Computed values

Task: estimate the PBEsol result for N(O) (5-fold site) in trigonal Ba3NiGe2O8 [P-3m1] (site fraction 1/16).
Answer: total magnetic moment per cell 5 Bohr magnetons and max. atomic spin moment ms 1.676 Bohr magnetons

Task: estimate the PET-OMat-S (machine-learned potential) result for NbV3Mo2Si2 [Pmm2].
Answer: polycrystalline transverse sound velocity 3.795 km/s and θD^el 518.6 K